Formula; Symmetry; Functional; Remark; Enthalpy of mixing ΔH_mix from the Pmn21 end members Al₂NP and Al₂NAs [meV atom⁻¹]
Al₄N₂AsP; #9; AM05; doubtful: it includes the strain energy of another functional's geometry; 3.437